Computed values

According to r2SCAN+rVV10 with HSE06 band edges, a Zn interstitial (Zn_i) in h-BN (P6_3/mmc, No. 194) (with the pure elements as reservoirs) (remark: a lower state may be missing; not checked against measurements) has a defect formation enthalpy with the Fermi energy at midgap of 4.70 eV and a stable charge state q at midgap E_F of 0.00 e.

According to optB88-vdW//r2SCAN+rVV10, the reaction AlEt3 → C6H14Al* + H* (by C-H scission; AlEt3 = triethylaluminium) at a full inhibitor layer of (dimethylamino)trimethylsilane (bound by SiMe3(NMe2) → SiC5H14N* + ½ H2; 2.0 per nm²) on clean (110) facet of W (1.48 nm² cell) (remark: not checked against measurements) has a reaction energy from the separated reactants to the adsorbed products of -0.84 eV.

At the DD-PBE0 level, an interstitial O2 molecule in amorphous In-Ga-Zn oxide (In:Ga:Zn = 2:3:1) (at a site beside a void where it rests at charge 0 as a triplet O2 molecule, with O bonded to no metal, and O bonded to Zn at 2.21 Å) (remark: a learned potential made the glass; not checked against measurements, and a related check on crystals missed; one site in one model) shows an effective U of the defect of 0.74 eV.

According to r2SCAN+rVV10//rev-vdW-DF2, breakdown of CCH2CH2CCCHCHC* into CCH2CH2C* and CCHCHC* on an Ir(111) surface carrying a preadsorbed O layer of 5.8 atoms per nm² (1.03 nm² cell) (remark: not checked against measurements; the layer rearranges into a higher form than its reference, and a lower one may exist) has a reaction energy with each species adsorbed separately of -0.27 eV.

At the PBEsol on r2SCAN geometries level, dissolved Co in HfN (Fm-3m) (rich limits set by the pure elements or spontaneous vacancies, ignoring other compounds) (remark: the same calculation in r2SCAN missed its lab check) shows an equilibrium E_a for Hf-vacancy-assisted diffusion from the ground-state site, Hf-rich of 6.50 eV, an equilibrium activation energy Q for diffusion via N vacancies in the Hf-rich limit, measured from its lowest-energy site of 2.84 eV, an equilibrium activation energy Q for diffusion via Hf vacancies in the N-rich limit, measured from its lowest-energy site of 3.01 eV and an equilibrium E_a for N-vacancy-assisted diffusion from the ground-state site, N-rich of 6.95 eV.

According to ωB97X-D3(BJ), gaseous GaCl⁺ (doublet, cation of: gallium monochloride) has a vibrational zero-point energy of 0.027 eV and an ω_harm of 438 cm^-1.

At the LAK on r2SCAN geometries level, an O atom (bonded to 3 In at 2.08 to 2.16 Å) in non-crystalline In2O3 (defect-free, quenched sample 1) (remark: such values missed their lab check; a learned potential made the glass) shows a ¹⁷O quadrupolar coupling constant C_Q of 3.50 MHz.

According to PBE0-D3(BJ), the gas-phase reaction Zr(NEtMe)(OMe)3 → Zr(NHMe)(OMe)3 + C2H4 has a magnitude of the imaginary frequency at the transition state of 920 cm^-1, a TS C-H bond distance (cleaving bond) of 1.724 Å, a TS N-C bond distance (cleaving bond) of 1.539 Å and a length of the incipient N-H bond at the first-order saddle point of 1.144 Å.

At the RPBE//rev-vdW-DF2 level, H2 adsorbed on Ru(0001) precovered with 0.6 cymene per nm² (1.59 nm² cell, cymene: p-cymene) (remark: the same calculation in rev-vdW-DF2 missed its lab check on clean surfaces; it may split as it lands; the clean surface's cell may differ in width) shows a change in E_ads with respect to the pristine surface (positive = less strongly bound) of 0.04 eV.

According to ωB97M-V/SMD//B3LYP-D4, the aqueous cleavage of the Si-Si bond of SiF3-Si(SiH3)3 (a cluster model of silicon) by water (3 further explicit waters, in pure water, associative path) (remark: this method missed its lab check; the change with temperature is unreliable) has a Gibbs free energy of activation ΔG‡ at 80 °C for the greatest climb from the reactants or any previously reached minimum of 78.9 kJ mol⁻¹, a log10(k_Eyring/s⁻¹) per bond at 80 °C in pure water of 1.2, a Gibbs free energy of activation ΔG‡ at 160 °C for the greatest climb from the reactants or any previously reached minimum of 93.3 kJ mol⁻¹ and a log10(k_Eyring/s⁻¹) per bond at 160 °C in pure water of 1.7.

According to PW6B95-D3(BJ)//ωB97X-D3(BJ), the gas-phase reaction WF6 + cyclo[NHSiH2NHSiH2] → W(NHSiH2NHSiH2F)F5 (second reactant: a molecular model of a silazane ring of two Si; surface modeled: silicon nitride) (remark: not checked against measurements; a structure keeps a stray imaginary mode) has a 298 K reaction enthalpy of -136.2 kJ mol⁻¹.

According to RPBE//rev-vdW-DF2, the reaction 3/4 WSi2(s) + WOCl4(g) → 1/2 SiO2(s) + 7/4 W(s) + SiCl4(g) (remark: this method missed its lab check, putting depositions too far uphill) has a ΔE_rxn (electronic) of -2.39 eV, a ΔG_rxn (200 °C, each gas at 1 bar) of -2.21 eV, a ΔG_rxn (300 °C, each gas at 1 bar) of -2.18 eV and a ΔG_rxn (400 °C, each gas at 1 bar) of -2.15 eV.